Calculated properties

Task: estimate the DFT (PBEsol) result for nickel oxide (R3̄m) (+3.6% [11̄00]/[0001] shear strain).
Answer: net magnetic moment μ 0.0 Bohr magnetons per atom

Task: estimate the DFT (PBE) result for spinel manganese gallate.
Answer: net magnetic moment μ 0.0 Bohr magnetons per atom